[LDA+U] LuScV2O8 [I-4]: calculated band-gap energy = 2.83 eV
[DFT (r2SCAN)] CoCu3Al5 [C2, no. 5], Cd incorporated on the Al sublattice (Cd_Al) (next to 4 Cu), 1/20 substitution: mean density of states in a window of roughly ±0.4 eV centred on EF = 0.393 states/eV per atom, spin polarization near the Fermi level = -18.20 %, total spin magnetic moment of the cell = 6.154 μ_B, largest local spin magnetic moment μ_spin = 1.751 μ_B
[DFT (r2SCAN)] CsIn5S8 [C2/m, no. 12], Cl incorporated on the S sublattice (Cl_S) (site 3 of 4), 12.5% Cl doping: lattice constant a = 19.27 Å, unit-cell edge length b = 3.899 Å, lattice parameter c = 9.738 Å, mean distance between the dopant and its 3 nearest neighbours = 2.865 Å, lattice volume change on a per-atom basis = 3.626 %
[optB88-vdW] CaY3Bi4 [P2/c, no. 13], (110)-oriented surface, 11.2 Å thick (remark: doubtful): mean density of states in a window of roughly ±0.2 eV centred on EF = 0.674 states/eV per atom
[DFT (LDA)] Mg15Co [P-6m2, no. 187], Zn incorporated on the Mg sublattice (Zn_Mg) (site 5 of 5), 1/45 substitution (remark: doubtful: it includes the strain energy of another functional's geometry): substitution energy = 0.12 eV
[DFT (r2SCAN)] Pt2AgCuAl4 [Pmm2, no. 25]: cell volume per atom = 14.8 Å3/atom
[DFT (r2SCAN)] In5S7 [C2/m], (110) surface, 10.8 Å film: surface energy per unit area = 0.40 J m⁻²
[rVV10+SOC] Au6Ag2Zn3 [C2/m, no. 12], (100)-oriented surface, 9.2 Å thick: surface energy per unit area = 1.15 J m⁻²
[HISS] MnNi2Al4 [R-3m], neutral Ni vacancy, 28-atom cell: mean density of states in a window of roughly ±0.4 eV centred on EF = 0.226 states/eV per atom, spin polarization near the Fermi level = 18.82 %, total spin magnetic moment of the cell = 15.12 μ_B, largest local spin magnetic moment μ_spin = 4.021 μ_B
[mBEEF] Nb2W5 [R-3m], (0001) surface, 12.9 Å film (remark: doubtful: it includes the strain energy of another functional's geometry): surface energy per unit area = 3.50 J m⁻²
[HLE17] ScGe2TaO8 [I-4m2], neutral Ge vacancy (site 1 of 2), 24-atom cell: total spin magnetic moment of the cell = 3.999 μ_B
[r²SCAN+D3(BJ)-ATM] Ta5WTiC7 [R3m], Nb substituting for Ta (site 5 of 5), 5% Nb (remark: doubtful: the cells may differ in a second way, such as a distortion that only some of them made, so their differences needn't come from the stated change): mean density of states in a window of roughly ±0.4 eV centred on EF = 0.306 states/eV per atom